We ran PET-OMat-S (machine-learned potential) on ε-TiH2 [I4/mmm] and found that its ΔE vs. fluorite phase is -0.65 meV atom⁻¹.